Computed values

Within PET-OMAD-S (machine-learned potential), intermetallic Li3Ag in Pm-3m, No. 221 is found to have a θ_D from the mean sound velocity of 238.6 K.
intermetallic Ir2RhPt in P4mm, No. 99 was studied in PBEsol, where its θ_D from the mean sound velocity equals 410.1 K.
intermetallic Ti2RuCu in P4/mmm, No. 123 was studied in PBEsol, where its θ_D from the mean sound velocity equals 410.8 K.
Within PBEsol, rock-salt ScS in Fm-3m is found to have a θ_D from the mean sound velocity of 508.9 K.
Measurements on ScB2 (P6/mmm) find a Debye temperature of 550 K (calorimetric, low temperature, acoustic modes only convention, low-temperature heat capacity). Within PBEsol, AlB2-type ScB2 in P6/mmm is found to have a θ_D from the mean sound velocity of 1121 K.
Within PBEsol, intermetallic AgAl in I4_1/amd, No. 141 is found to have a θ_D from the mean sound velocity of 188.8 K.
Ta6SnSb in Pm-3 was studied in PET-OMAD-S (machine-learned potential), where its θ_D from the mean sound velocity equals 286.9 K.
Within PBEsol, RuRh in P-3m1 is found to have a θ_D from the mean sound velocity of 488.6 K.